Calculated properties

compound  symmetry  theory  remark  CBM effective mass [mₑ]
tetragonal LiAgGa₂S₄  #121  r2SCAN+D3(BJ)  -  0.26
trigonal In₃Ga₃S₃TeSe₂  #157  HSE06+D3(BJ)  -  0.16
Mg3HfZr2N6  C2/m  DFT-r2SCAN  doubtful  0.37
InAl6P6As  R3m  DFT (LDA)  -  0.33
Mg2SeTe  P4/mmm  vdW-DF2  -  0.21
Ba4PCl5  Immm  DFT-HSE06  -  0.52
monoclinic AlGa₃SnSb₂Te  #8  LMBJ  doubtful  0.15
Sc2In2Se5S  Cm  rVV10  -  0.16
orthorhombic Sr₂Y₂AgAuSe₂Te₄  #38  HLE16  -  0.76
tetragonal RbLi₂F₃  #139  r2SCAN-L  -  0.59
tetragonal CdHg₂BeTe₄  #82  DFT-HSE06  -  0.09
orthorhombic Ga₃AlP₂N₂  #38  TASK  -  0.17